Compound  Space group  System  Method  Result
TaNb2VO10  Pm  +1.5% uniaxial strain along [100]  r2SCAN+D3(BJ)  lattice constant a 6.665 Å; lattice constant b 3.733 Å; lattice constant c 6.692 Å; density 5.762 g/cm³; mean distance to the nearest neighbour 1.818 Å; shortest distance from Ta to its first shell of neighbours 1.810 Å
AgPtZr2  No. 123  constrained to the Zr2PtCu lattice  r2SCAN  density of states within about 0.2 eV of the Fermi level 0.902 states/eV per atom; mean Fermi velocity 4.325 10⁵ m/s